With r2SCAN (CP2K, relaxed, arrangements: 3, test path: True), we obtain for As migration along Si²⁺-O-Si⁴⁺ at the Si(111)/SiO2 interface under +0.4% strain (model A, across site 5, Si-O-Si angle 130°) a migration barrier of 0.9 eV.
Calculations on the reaction in which Al(SiH3) inserts into the bond between H3C and SiH3 with CCSD(T) at the basis limit yield a barrier to insertion of 113.31 kJ mol⁻¹, a net energy change from reactants to products of -122.46 kJ mol⁻¹ and a singlet–triplet gap of the inserting species of 142.10 kJ mol⁻¹.
Calculations on O hopping along O-Si⁴⁺-O in amorphous SiO2, model A (around 80: Si-O-Si 138° and 171°) with r2SCAN (CP2K, relaxed) yield a formation energy with respect to the atom in crystalline silicon of 4.49 eV.
Calculations on a Σ27(552) grain boundary in Mo (second configuration) with DFT-r2SCAN yield a volume expansion per unit boundary area of 0.299 Å and a specific resistance of 0.853 fΩ m².
Calculations on a Σ = 9 (114) CSL boundary in rhodium containing Si in interstitial void 2, B in interstitial void 3 and B in place of the tightly packed host atom with r2SCAN (CP2K, on a learned potential's structure, mesh ang: 40, transmission mesh ang: 200) yield a specific resistance of 0.761 fΩ m².
Calculations on a Σ3(112) grain boundary in Rh with S at interstitial site 1 and Cl at interstitial site 3 with HSE06 (our DFT code, on a learned potential's structure, coarse mesh) yield a segregation energy normalized by the number of defects of -1.11 eV and an E_GB of -0.95 J m⁻².
With BEEF-vdW (VASP), we obtain for O adsorbed on monolayer Ru on Pt(111) after exposure to 300 L of O2 at 600 K an E_ad of the most recently adsorbed O atoms of -1.86 eV and an average oxygen chemisorption energy of -2.46 eV.
Calculations on oxygen on Tc(0001) at +6.5% strain with the mean of r2SCAN and BEEF-vdW yield an O chemisorption energy at 1/4 ML of -4.03 eV and an energy to exchange the top two layers with adsorbed oxygen of 0.00 eV atom⁻¹.
With DFT-r2SCAN, we obtain for a (11-24) grain boundary in Ru with C in hole 1 and C in hole 3 a volume expansion per unit boundary area of 0.601 Å and a specific resistance of 0.708 fΩ m².
With HSE06 (VASP, on a learned potential's structure, coarse mesh), we obtain for a Σ5(210) Ir GB with P_i at site 1 a segregation energy normalized by the number of defects of -2.65 eV.
Calculations on As for Si in the film (site 1, with 4 Ti and 3 Ge as neighbours) at a contact of amorphous Ti0.62(Si,Ge)0.38 on Si0.5Ge0.5, sample 3 with DFT-r2SCAN yield a ΔV on dopant incorporation of 1.27 Å3, a remaining energy difference once the dopant is removed of 7e-05 eV and a magnitude of the residual volume change after removing the dopant of 0.028 Å3.
With PET-MAD (a learned potential), we obtain for a Σ5(210) grain boundary in Cu with S for its tight atom, in a 2-fold cell a segregation energy normalized by the number of defects of -0.89 eV, an E_GB of 0.47 J m⁻² and a volume expansion per unit boundary area of 0.796 Å.
With DFT-r2SCAN, we obtain for a-Ti0.50(Si,Ge)0.50/Si0.5Ge0.5 (contact sample 4, dopant: Al on Ge, plane 5, site 3, NN: 1 Ge, 3 Si) a ΔV on dopant incorporation of -1.16 Å3, a remaining energy difference once the dopant is removed of 0.0016 eV and a magnitude of the residual volume change after removing the dopant of 1.1 Å3.
With PET-MAD (a learned potential), we obtain for O hopping along O-V(for Si⁴⁺)-CH2(for O) in amorphous SiO2, model B (around 110: Si-O-Si 144° and 135°) a migration barrier of 0 eV.
Calculations on the S hop in model B, entry 45 (Si(001)/SiO2 interface, path Si(0)-Si(+2)-Ge with substitutional Ge_O, r(Si-Si) = 2.33 Å, θ(Si-O-Si) = 149°) at ε = -1.0% with PET-MAD (a learned potential) yield a formation energy with respect to the atom in crystalline silicon of -0.87 eV.
With DFT-HSE06, we obtain for Bi migration along Si³⁺–O–Si⁴⁺ in model C of the Si(110)/SiO2 interface (across site 5, Si–O–Si bond angle 132°) a net energy change on hopping of 0.07 eV and a migration barrier of 0.68 eV.
Calculations on the O/Re(0001) system at an applied strain of +0.5% with r2SCAN (VASP, free layers: 3, k points: 12, layers: 7) yield an O chemisorption energy at 1/4 ML of -3.76 eV and an adsorbate-induced work function change at 1/4 ML of 0.06 eV.
Calculations on C substituting for Si in atomic layer 2 of the interface between amorphous Ti0.50Si0.50 and Si (site 4, coordinated by 3 Ti and 3 Si, sample 14) with DFT-r2SCAN yield a ΔV on dopant incorporation of -7.16 Å3, a remaining energy difference once the dopant is removed of 0.00049 eV and a magnitude of the residual volume change after removing the dopant of 0.083 Å3.
With LDA (Quantum ESPRESSO, on a learned potential's structure), we obtain for a (10-15) grain boundary in Ru with S in hole 1 a segregation energy normalized by the number of defects of -2.08 eV and an E_GB of 1.08 J m⁻².
With the mean of r2SCAN and BEEF-vdW, we obtain for the O/Rh(111) system at an applied strain of +2% an O chemisorption energy at 1/4 ML of -2.00 eV, a differential E_ad of O (θ from 1/4 to 1/2 ML) of -1.64 eV, an O adsorption energy (θ = 1/2 → 1 ML) of -0.98 eV, an adsorbate-induced work function change at 1/4 ML of 0.49 eV, a frequency of the oxygen vibration normal to the surface at 1/4 ML coverage of 429 cm^-1 and an energy to exchange the top two layers with adsorbed oxygen of 0.00 eV atom⁻¹.
Calculations on In substituting for Si in atomic layer 1 of the interface between amorphous Ti0.50Si0.50 and Si (site 1, coordinated by 1 Ti and 4 Si, sample 10) with HSE06 + SOC yield a segregation energy E_seg from the bulk of -1.02 eV and a shift in the Schottky barrier for electrons of 0.075 eV.
Calculations on the Si(0)–Si(III)–O migration path of S in thick Si(001)–SiO2 interface structure H (entry 22, with a Si–Si bond length of 2.42 Å and a Si–O–Si bond angle of 142°) with HSE06 (VASP, on a learned potential's structure, mesh: 2) yield a net energy change on hopping of 2.76 eV.
Calculations on the Sn-for-Ge substitution at site 3 in plane 1 of the a-Ti0.62(Si,Ge)0.38-on-Si0.5Ge0.5 contact (coordination 3 Ti + 1 Ge + 2 Si, sample 3) with HSE06 + SOC yield a segregation energy E_seg from the bulk of 0.02 eV and a shift in the Schottky barrier for electrons of -0.007 eV.
Calculations on O/Re/Rh/Re(0001) at -1% strain with the mean of r2SCAN and BEEF-vdW yield an O chemisorption energy at 1/4 ML of -3.50 eV, a differential E_ad of O (θ from 1/4 to 1/2 ML) of -3.29 eV, an O adsorption energy (θ = 1/2 → 1 ML) of -3.01 eV, an adsorbate-induced work function change at 1/4 ML of -0.13 eV, a frequency of the oxygen vibration normal to the surface at 1/4 ML coverage of 531 cm^-1 and an energy to exchange the top two layers with adsorbed oxygen of 0.31 eV atom⁻¹.
With the mean of r2SCAN and BEEF-vdW, we obtain for an oxygen adlayer on Re(0001) with the second metal layer replaced by Ir an O chemisorption energy at 1/4 ML of -3.57 eV, an adsorbate-induced work function change at 1/4 ML of -0.10 eV and an energy to exchange the top two layers with adsorbed oxygen of 0.57 eV atom⁻¹.
Calculations on In substituting for Ge at the interface of amorphous Ti0.50(Si,Ge)0.50 on Si0.5Ge0.5 (plane 1, site 4, 3 Ti and 3 Si neighbors, wide sample 4) with DFT-r2SCAN yield a ΔV on dopant incorporation of 0.297 Å3, a remaining energy difference once the dopant is removed of -0.00020 eV and a magnitude of the residual volume change after removing the dopant of 0.12 Å3.
With the mean of r2SCAN and BEEF-vdW, we obtain for O adsorbed on monolayer Ru on Re(0001) after exposure to 3 L of O2 at 350 K (remark: a saddle wasn't confirmed) an E_ad of the most recently adsorbed O atoms of -2.24 eV and an average oxygen chemisorption energy of -2.68 eV.
Calculations on a Σ7 (123) boundary in molybdenum with phosphorus occupying interstitial position 1 with r2SCAN (CP2K, on a learned potential's structure, mesh ang: 28, transmission mesh ang: 130) yield a specific resistance of 0.992 fΩ m².
Calculations on S for Si in the film (site 1, with 3 Ge and 1 Si as neighbours) at a contact of amorphous Ti0.50(Si,Ge)0.50 on Si0.5Ge0.5, wide sample 1 with a tunnelling model on HSE06 + SOC yield a log10 of the specific contact resistance in Ω cm² of -8.87.
Calculations on H hopping along O-Si⁴⁺-O in amorphous SiO2, model A (around 40: Si-O-Si 128° and 128°) with charge +1 with HSE06 (VASP, on relaxed structures, arrangements: 3) yield an energy of formation relative to the atom in the silicon crystal and an identically charged host of -5.30 eV.
Calculations on a Σ5(210) Cu GB with C_i at site 2 with r2SCAN (our DFT code, on a learned potential's structure, mesh ang: 32) yield a segregation energy normalized by the number of defects of -0.94 eV.
With HSE06 + SOC, we obtain for arsenic incorporated on the silicon site surrounded by 1 Ni, 2 Ge and 2 Si (plane 2, site 4) in sample 4 of Si0.5Ge0.5 contacted with amorphous Ni0.50(Si,Ge)0.50 a segregation energy E_seg from the bulk of -1.11 eV and a shift in the Schottky barrier for electrons of -0.228 eV.